With rev-vdW-DF2, we obtain for NH2 substituting for Se in freestanding monolayer 2H-WSe2 (remark: not checked against measurements) a formation energy when neutral (from N2 gas, H2 gas and solid Se) of 1.12 eV.